| formula | space group | system | theory | remark | result |
|---|---|---|---|---|---|
| KCdSb | P4/nmm | Cd-on-K antisite defect, growth conditions most conducive to defect formation | r2SCAN+rVV10 with HSE06 band edges | - | E$_{form}$ at the VBM (q = +1) 0.62 eV; E$_{form}$ at the VBM (q = 0) 0.90 eV; E$_{form}$ at the VBM (q = -1) 1.25 eV |
| Mg$_4$TeSe$_2$S | P$\bar{4}$m2 | Se vacancy, growth conditions most conducive to defect formation | r2SCAN+rVV10 with HSE06 band edges | further charges may be stable | E$_{form}$ at the VBM (q = +2) -0.80 eV; E$_{form}$ at the VBM (q = +1) 0.46 eV; E$_{form}$ at the VBM (q = 0) 1.58 eV; E$_{form}$ at the VBM (q = -1) 4.49 eV; E$_{form}$ at the VBM (q = -2) 7.87 eV |
| Pb$_3$GeO$_5$ | P2$_1$ | N on the O site, 2a site (0.33, 0.09, 0.31), most favorable growth conditions for the defect | r2SCAN with HSE06 band edges | - | E$_{form}$ at the VBM (q = +3) 1.84 eV; E$_{form}$ at the VBM (q = +2) 2.54 eV; E$_{form}$ at the VBM (q = 0) 3.05 eV; E$_{form}$ at the VBM (q = -1) 4.04 eV |
| Sr$_2$GaAlSe$_5$ | Cmc2$_1$ | Ga-on-Al antisite defect, growth conditions most conducive to defect formation | r2SCAN+rVV10 with HSE06 band edges | - | E$_{form}$ at the VBM (q = +2) 0.74 eV; E$_{form}$ at the VBM (q = +1) -0.08 eV; E$_{form}$ at the VBM (q = 0) 0.15 eV; E$_{form}$ at the VBM (q = -1) 2.12 eV; E$_{form}$ at the VBM (q = -2) 4.43 eV |